Computed values

When a surface Co atom (bonded to H and 9 Co; level with the adsorbate-free surface's top heavy atom; one of 2 alike) beside the adsorbed product of the step BH3 → BH2* + H* on bare Co(0001) (coverage 1.19 per nm²) is calculated with RPBE ΔSCF on r²SCAN+rVV10 geometries (remark: its lab check passed, but had no case like this; its calibration, in a metal, may not carry over; the product may have lower forms; about the mean of a spin-split line), the core-level Co 2p3/2 binding energy (from the Fermi level, calibrated to one measured line) is 778.16 eV.